compound  space group  theory  absorption edge at α = 10 μm⁻¹ [eV]  reflectivity at 589 nm [%]  real part of the complex refractive index at 589 nm  imaginary refractive index (589 nm)  real part of the complex refractive index at 193 nm  imaginary refractive index (193 nm)  observed
Ca2Pb4Te3Se3  #47  N12-SX  2.127  41.99  4.641  0.421  0.947  2.019  -
CsMgAgS2 (cesium magnesium silver sulfide)  #67  HSE06 hybrid DFT  4.312  12.24  2.076  0.000  2.049  1.519  -
ordered LiCl0.75Br0.25  #221  DFT (PBEsol)  6.423  9.743  1.907  0.000  2.754  0.141  -
InGaS3 (indium gallium sulfide)  #9  TPSS  3.032  21.62  2.735  0.083  2.183  1.758  -
Be4SO3  Imma  DFT (PBEsol)  6.126  11.70  2.040  0.000  2.761  0.307  -
Sr3Nb2O8 (strontium niobium oxide)  #166  DFT (PBEsol)  5.097  12.82  2.115  0.000  2.388  0.914  -
ordered ZnS0.75Se0.25  #8  N12  3.583  20.89  2.683  0.035  2.432  2.549  -
KNaCdSnS4  #5  MS2  3.397  15.87  2.324  0.000  1.942  1.585  -
Ca4H7F  #215  r2SCAN+rVV10  4.215  10.22  1.937  0.065  1.665  0.695  -
SrSnF6 (strontium tin fluoride)  #166  HSE06 hybrid DFT  8.349  3.180  1.434  0.000  1.528  0.000  -
MgSO4  I-4  r2SCAN meta-GGA  8.575  3.124  1.429  0.000  1.543  0.000  MgSO4 (orthorhombic): refractive index 1.56 (at 589 nm, 298 K)
In3GaAl2P6 (indium gallium aluminum phosphide)  #21  HSE06 hybrid DFT  3.227  25.95  3.077  0.001  2.167  2.592  -